compound, space group, case, theory, remark, result
tetragonal TiBaO₃, "P4mm, No. 99", Pd replacing Ti (Pd_Ti), r²SCAN with HSE06 band edges, the perfect host is probably unstable at 0 K; such peaks were too low in GaN, PL band maximum ħω_max for radiative capture of a VBM hole in charge state -1 0.84 eV
AlInP₂, "P4̄m2, No. 115", Pd at an interstitial site (Pdᵢ), r²SCAN with HSE06 band edges, a lower state may be missing; such peaks were too low in GaN, photoluminescence peak energy for radiative recombination of a conduction-band electron with the defect in charge state +1 1.72 eV
AlGa₇As₈, "F4̄3m, No. 216", "Cr replacing Ga (Cr_Ga), ordered compound, not a random alloy, Wyckoff site 4a, 4 × As at d_avg = 2.46 Å", r²SCAN with HSE06 band edges, such peaks were too low in GaN; this method missed its lab check on levels, PL band maximum ħω_max for radiative capture of a VBM hole in charge state -1 0.79 eV
rhombohedral AlLaO₃, "R3̄c, No. 167", Co at an interstitial site (Coᵢ), r²SCAN with HSE06 band edges, a lower state may be missing; such peaks were too low in GaN, photoluminescence peak energy for radiative recombination of a conduction-band electron with the defect in charge state +2 2.29 eV
alpha-Ga₂O₃, -, Au at an interstitial site (Auᵢ), r²SCAN with HSE06 band edges, a lower state may be missing; an unsure finite-size correction; a charge may not be stable; the guest may have taken a host atom's site; such peaks were too low in GaN, PL band maximum ħω_max for radiative capture of a VBM hole in charge state +2 1.35 eV
luzonite Ga3AlAs4, P-43m, "vanadium (V, which isn't a vacancy) on Ga's site, an ordered alloy", r²SCAN with HSE06 band edges, such peaks were too low in GaN; this method missed its lab check on levels, PL band maximum ħω_max for radiative capture of a VBM hole in charge state -1 1.31 eV
galena (PbS), "Fm3̄m, No. 225", Ru replacing Pb (Ru_Pb), r²SCAN+rVV10 with HSE06 band edges, such peaks were too low in GaN; this method missed its lab check on levels, PL band maximum ħω_max for radiative capture of a VBM hole in charge state 0 0.40 eV
YAG (Al₅Y₃O₁₂), "Ia3̄d, No. 230", Ce replacing Y (Ce_Y), r²SCAN with HSE06 band edges, such peaks were too low in GaN; not checked against measurements, PL band maximum ħω_max for radiative capture of a VBM hole in charge state 0 2.62 eV
BiSbTe₃, "P2/m, No. 10", "Nb replacing Bi (Nb_Bi), ordered alloy", r²SCAN+rVV10 with HSE06 band edges, an unsure finite-size correction; a charge may not be stable; such peaks were too low in GaN; this method missed its lab check on levels, PL band maximum ħω_max for radiative capture of a VBM hole in charge state 0 0.23 eV
zinc-blende ZnS, -, Ru replacing Zn (Ru_Zn), r²SCAN with HSE06 band edges, such peaks were too low in GaN, photoluminescence peak energy for radiative recombination of a conduction-band electron with the defect in charge state +1 1.55 eV
Al₃InP₄, "P4̄3m, No. 215", "vanadium replacing In, ordered alloy", r²SCAN with HSE06 band edges, such peaks were too low in GaN; this method missed its lab check on levels, PL band maximum ħω_max for radiative capture of a VBM hole in charge state -1 1.89 eV
hexagonal La₂O₃, "P3̄m1, No. 164", Co replacing La (Co_La), r²SCAN with HSE06 band edges, such peaks were too low in GaN; this method missed its lab check on levels, photoluminescence peak energy for radiative recombination of a conduction-band electron with the defect in charge state 0 1.82 eV